With r2SCANh, we obtain for SrCu2O2 (strontium copper oxide) (space group I4_1/amd) a cell volume per atom of 14.6 Å³ per atom.